Calculations on Nb3Co4Al5 in Pm with optB88-vdW (remark: doubtful: it includes the strain energy of another functional's geometry) yield a formation energy of -0.26 eV per atom.